Simulation summary

Ti2W5Ru in P4/mmm; DFT (r2SCAN); atomic volume: 15.6 Å³/atom
LaPdGe3 in I4mm; DFT-PBE; atomic volume: 20.7 Å³/atom
Sn₂AuRhHf₂ in P-4m2; DFT (r2SCAN); atomic volume: 21.4 Å³/atom
VKBr₃ in Pnma; r2SCAN+rVV10; atomic volume: 28.4 Å³/atom